Computed values

## MgGaAs [C2, monoclinic], (100) facet, slab thickness = 7.4 Å
DFT (LDA) results
CBM depth below vacuum: 4.5 eV

## Pb5SSe3Te [Cm], (010) surface, 4.3 Å film
HISS results
CBM depth below vacuum: 3.1 eV